Calculated properties

Calculations on YO(NO3) [No. 54] with r²SCAN+rVV10 yield an average volume per atom of 11.4 Å^3/atom. With HSE06+D3, we obtain for LiReO2F4 [No. 113] a formation enthalpy of -2.24 eV/atom. With DFT-r2SCAN, we obtain for Hf2Te [No. 12] a computed band-gap energy of 0.00 eV. Calculations on SrMgS2 [No. 166] with DFT-r2SCAN yield a G of 37 GPa and an elastic modulus (E) of 92 GPa. With PBEsol, we obtain for Si: the Si(001) surface with 1 N and 1 H added, and 3 Si removed, structure a7bda8 a net change in energy since the start of -1.63 eV. With PBE-D3, we obtain for Mg-MOF-74 with Cd substituted at 1 of the six metal sites and F on the linker rings a BE of PH3 of 78.7 kJ/mol, a BE of CO2 of 43.5 kJ/mol and a pore limiting diameter of 10 Å. With r²SCAN, against HSE06's band edges, we obtain for an Y-for-Th substitution (Y(Th)) in Th21As4O36 [No. 174] a donor transition level below the conduction band minimum of 0.73 eV, an acceptor level position above E_v of 0.94 eV and a depth of the deepest CTL from the closest band edge of 0.73 eV. With DFT-r2SCAN, we obtain for CsNdTi2O6 [P4/mmm] a formation enthalpy of -3.26 eV/atom.